Simulation summary

Calculations on a slab model of the orthorhombic Pca21 HfO₂ (111) surface (free-standing, 5 cation layers) (c-axis polarization, NH-for-O substitution on both sides of the slab (4 per side, cell area 45 Å²)) with r²SCAN+rVV10 (remark: not checked against measurements) yield a ⟨M–O⟩ bond length of 3-coordinated O at the positive polar (P⁺) termination of 2.12 Å, a mean Bader charge of 3-coordinate oxygen at the positively polarised face of -1.34 e, a ⟨M–O⟩ bond length of 4-coordinated O at the positive polar (P⁺) termination of 2.17 Å and a mean Bader charge of 4-coordinate oxygen at the positively polarised face of -1.34 e. Calculations on a t-Hf₀.₅Zr₀.₅O₂ (112) slab in vacuum (P42/nmc, 8 cation layers) (indexing cell: 3.6 × 3.6 × 5.2 Å, cation order: alternating Hf/Zr planes, H₂O coverage: 2 per 37 Å² cell on each face) with r²SCAN+rVV10 (remark: not checked against measurements; it may have no barrier to the lower form; only metastable) yield a mean bond distance from surface O to its 3 nearest-neighbor cations of 2.09 Å, a Bader partial charge averaged over surface oxygen atoms bridging 3 cations of -1.30 e, a mean d(M–OH) for surface OH bonded to 1 cation of 2.05 Å, a mean QTAIM charge of surface OH with 1 nearest-neighbour cation of -0.68 e, a mean d(M–H₂O) for surface H₂O bonded to 1 cation of 2.26 Å and a mean QTAIM charge of surface H₂O with 1 nearest-neighbour cation of 0.02 e. Calculations on a slab model of the orthorhombic Pca21 ZrO₂ (110) surface (free-standing, 8 cation layers) (polar direction c, surface excess of 1 O per 37 Å² on each side, as peroxo species) with r²SCAN+rVV10 (remark: not checked against measurements) yield a mean bond distance from surface O to its 3 nearest-neighbor cations of 2.14 Å, a Bader partial charge averaged over surface oxygen atoms bridging 3 cations of -1.31 e, a mean bond length of peroxide O bound to 2 cations (at the surface) of 2.23 Å and a mean Bader charge of peroxide O bound to 2 cations (at the surface) of -0.69 e. With r²SCAN+rVV10, we obtain for a free-standing (0001) film of 2 cation layers cut from wurtzite (P63mc) ZnO (2×2 cell, with 1 × (O²⁻ added on the positive face and O²⁻ taken off on the negative face) per 36 Å² cell, faces named by its polarization as cut) (remark: not checked against measurements; the film left that phase as it relaxed, and what it became depends on the search; the phase may yet survive in DFT) a ⟨M–O⟩ bond length of 3-coordinated O at the positive polar (P⁺) termination of 1.87 Å, a mean Bader charge of 3-coordinate oxygen at the positively polarised face of -1.24 e, a ⟨M–O⟩ bond length of 4-coordinated O at the positive polar (P⁺) termination of 1.98 Å and a mean Bader charge of 4-coordinate oxygen at the positively polarised face of -1.27 e. With r²SCAN+rVV10, we obtain for an unsupported (111) thin film of fluorite-structured CeO₂ (Fm-3m) with 5 cation layers (surface loading of 1 H₂O for every 51 Å² of each face) (remark: not checked against measurements) a mean bond distance from surface O to its 3 nearest-neighbor cations of 2.35 Å, a Bader partial charge averaged over surface oxygen atoms bridging 3 cations of -1.19 e, a mean bond distance from surface O to its 4 nearest-neighbor cations of 2.35 Å, a Bader partial charge averaged over surface oxygen atoms bridging 4 cations of -1.18 e, a mean d(M–H₂O) for surface H₂O bonded to 1 cation of 2.60 Å and a mean QTAIM charge of surface H₂O with 1 nearest-neighbour cation of 0.01 e. With r²SCAN+rVV10, we obtain for a free-standing (10-11) film of 4 cation layers cut from hexagonal (P-3m1) La2O3 (clean slab, indexed to a 3.9 × 3.9 × 6.1 Å bulk cell) (remark: not checked against measurements) a mean bond distance from surface O to its 3 nearest-neighbor cations of 2.33 Å, a Bader partial charge averaged over surface oxygen atoms bridging 3 cations of -1.35 e, a mean bond distance from surface O to its 4 nearest-neighbor cations of 2.42 Å and a Bader partial charge averaged over surface oxygen atoms bridging 4 cations of -1.34 e. With r²SCAN+rVV10, we obtain for a free-standing θ-Al₂O₃(001) slab (C2/m) with 6 cation layers (clean surfaces, biaxial strain ε = -2%, indices of the 11.8 × 2.9 × 5.6 Å bulk cell) (remark: not checked against measurements) a mean bond distance from surface O to its 3 nearest-neighbor cations of 1.95 Å and a Bader partial charge averaged over surface oxygen atoms bridging 3 cations of -1.66 e. Calculations on the 3-cation-layer free-standing (0001) slab of hexagonal wurtzite AlN (P63mc) (2×2 lateral cell of 33 Å², positive face decorated with OH⁻ and negative face with H⁺, 3 per face per cell) with r²SCAN+rVV10 (remark: not checked against measurements) yield a ⟨M–O⟩ bond length of 3-coordinated O at the positive polar (P⁺) termination of 1.90 Å and a mean Bader charge of 3-coordinate oxygen at the positively polarised face of -1.69 e.